{"formula": "monoclinic Cd2 Hg1 Mg2 Se1 Te4", "sg": "Cm", "case": "-3% (010) biaxial strain", "xc": "SCAN+rVV10", "volume [A^3/atom]": 31.6}
{"formula": "K2NiF4-type Rb₂MnF₄", "xc": "HSE12", "remark": "not the ground state", "volume [A^3/atom]": 18.0}
{"formula": "tetragonal WPtRh intermetallic", "sg": "I4mm", "xc": "HSEsol", "volume [A^3/atom]": 14.4}
{"formula": "WMoPt2", "sg": "P4/mmm", "xc": "PBEsol", "volume [A^3/atom]": 15.0}